{"formula": "rhombohedral In2YRbBr6", "sg": "R3", "xc": "SevenNet-0 (machine-learned potential)", "G_Hill [GPa]": 2.36, "VRH-averaged elastic modulus E [GPa]": 6.62, "elastic stiffness c11 [GPa]": 18.99, "elastic stiffness c12 [GPa]": 15.66, "elastic stiffness c13 [GPa]": 8.39, "elastic stiffness c33 [GPa]": 11.31}